Compound  System  Method  Remark  Result
SiMe3Cl adsorbed on α-cristobalite SiO2(101) with 4.9 Si-H per nm²  coverage 0.61 per nm², intact  ωB97M-V//r2SCAN+rVV10  not checked against measurements  adsorption energy (negative if bound) -0.39 eV
Ru(EtCp)2 adsorbed on bare Al(111)  coverage 0.91 per nm², intact  vdW-DF2  the same calculation in r2SCAN+rVV10 missed its lab check  adsorption energy (negative if bound) -0.69 eV
SiH3Cl adsorbed on Si-terminated IrSi(011) (axes b < a < c) precovered with 4.4 PF3 per nm²  simulation cell of 1.57 nm² in the surface plane  optB88-vdW//rev-vdW-DF2  the same calculation in rev-vdW-DF2 missed its lab check on clean surfaces  adsorption energy (negative if bound) -0.40 eV
Al(CH₃)₃ adsorbed on Ru(0001) precovered with 1.3 hfac per nm²  1.59 nm² cell, hfac: hexafluoroacetylacetonate  r2SCAN+rVV10//rev-vdW-DF2  the same calculation in rev-vdW-DF2 missed its lab check on clean surfaces; an adsorbed state may be short-lived  adsorption energy (negative if bound) -2.47 eV
SiHCl3 adsorbed on fluorinated bixbyite In2O3(111), with 3.4 bridging F per nm²  coverage 0.56 per nm², intact  r2SCAN+rVV10  not checked against measurements; at best metastable, as a reacted form is lower in r2SCAN+rVV10  adsorption energy (negative if bound) -1.05 eV
acetylacetone (enol) adsorbed on bare Si(111), with adatoms and rest atoms (2×2)  coverage 0.65 per nm², intact  HSE06-D3//r2SCAN+rVV10  the same calculation in r2SCAN+rVV10 missed its lab check; at best metastable, as a reacted form is lower in r2SCAN+rVV10  adsorption energy (negative if bound) -2.15 eV
cyclo[C(CH3)CH2CH2CH2CH] adsorbed on Al-terminated D023-ZrAl3(110)  -  RPBE//rev-vdW-DF2  the same calculation in rev-vdW-DF2 missed its lab check  adsorption energy (negative if bound) 0.15 eV; formation energy (against CH4(g) and H2(g)) 6.13 eV
Al(CH3CH(CH2)CH3)2(Me-amd) adsorbed on Al/Cu-terminated η2-CuAl(001) (axes b < c < a)  Me-amd: N,N'-dimethylacetamidinate  RPBE//rev-vdW-DF2  the same calculation in rev-vdW-DF2 missed its lab check; some starts fell apart, so it may be short-lived  adsorption energy (negative if bound) 0.16 eV; formation energy (against Al(s), CH4(g), NH3(g) and H2(g)) 10.99 eV
pyridine adsorbed on a free monolayer of MoSe2  molecular adsorption, coverage 0.66 nm⁻²  RPBE-D3//r2SCAN+rVV10  not checked against measurements  adsorption energy (negative if bound) -0.52 eV
adsorbed Al(CH₂CHCH₂)I₂ on Al-terminated Ni₂Al₃(101̄1)  -  rev-vdW-DF2  this method missed its lab check  adsorption energy (negative if bound) -3.30 eV; formation energy (against Al(s), CH4(g), HI(g) and H2(g)) -1.84 eV
C2H4 adsorbed on a free monolayer of h-BN  coverage 0.74 per nm², intact  RPBE-D3//r2SCAN+rVV10  not checked against measurements  adsorption energy (negative if bound) -0.18 eV
SiCl4 adsorbed on Si-terminated tetragonal WSi2(112) precovered with 12.1 O per nm²  1.24 nm² cell  optB88-vdW//rev-vdW-DF2  the same calculation in rev-vdW-DF2 missed its lab check on clean surfaces; the surface itself rearranges; may include a further rebuilding of the surface  adsorption energy (negative if bound) -0.64 eV; change in adsorption energy from the clean surface (positive if weaker) -0.12 eV
Si2H6 adsorbed on Mo(321) precovered with 6.3 Br per nm²  1.11 nm² cell  optB88-vdW//rev-vdW-DF2  the same calculation in rev-vdW-DF2 missed its lab check on clean surfaces; an adsorbed state may be short-lived; it may split as it lands  adsorption energy (negative if bound) -0.90 eV; change in adsorption energy from the clean surface (positive if weaker) 1.63 eV
Hf(NMe2)4 adsorbed on hydroxylated tetragonal SrTiO3(001), SrO-ended, with 3.3 OH that bridge two Sr and 3.3 lattice OH per nm²  coverage 0.83 per nm², intact  HSE06-D3//r2SCAN+rVV10  not checked against measurements; the real surface's reconstruction is left out; the surface is metastable, as it has a lower form; a bond of the surface opens  adsorption energy (negative if bound) -2.27 eV
O3 adsorbed on Ir(211) precovered with 1.6 (EtCp) per nm²  1.82 nm² cell  optB88-vdW//rev-vdW-DF2  the same calculation in rev-vdW-DF2 missed its lab check on clean surfaces; includes a transfer of charge that depends on the cell, and is probably overstated; an adsorbed state may be short-lived; only a state on top of the layer, and a chemisorbed one may have been missed; it may split as it lands  adsorption energy (negative if bound) -1.02 eV
NO adsorbed on Si0.5Ge0.5(100)-(2×1), with one Cl on each dimer atom  coverage 0.82 per nm², intact  rev-vdW-DF2//r2SCAN+rVV10  not checked against measurements; the gap nearly closes, so it's sensitive to the cell and method; one random arrangement of the alloy; at best metastable, as a reacted form is lower in r2SCAN+rVV10  adsorption energy (negative if bound) -0.13 eV